1. Y-doped monoclinic HfO₂ (P21/c) with Y on 6.25% of cation sites and charge-compensating vacancies on 1.56% of O sites, in-plane lattice fixed to the polar phase's (001) plane at -1% biaxial strain, most stable orientation of this phase, one Hf₃₀Y₂O₆₃ special quasirandom structure: DFT (PBEsol) (remark: not checked against measurements) mean static permittivity (at fixed strain) 17.6, static permittivity normal to the film (at fixed strain, with its long axis along the film's normal and its twofold axis in the film's plane) 15.1, mean optical permittivity 4.92, lowest principal static permittivity (at fixed strain) 14.8, middle principal static permittivity (at fixed strain) 18.6, highest principal static permittivity (at fixed strain) 19.3